Calculated properties

DFT-PBE gives Lu2MnGa6 in Fm-3m a density of 8.39 g/cm³, an energy above competing phases of 11 meV/atom, a cohesive energy of 3.53 eV/atom and a states at Fermi level of 0.28 per eV per atom.

PBEsol, at 300 K with vibrations predicts that NaNb₃O₆ in Immm has a volume at 300 K with vibrations by PBEsol of 11.92 Å³ per atom.